First-principles data

Y3AsSe2 (C2/m) | r²SCAN | ρ_calc: 5.71 g cm⁻³ | decomposition energy ΔEd (compound minus competing phases): -2 meV per atom | cohesive energy (E_coh): 5.39 eV/atom | DOS at EF: 0.38 per eV per atom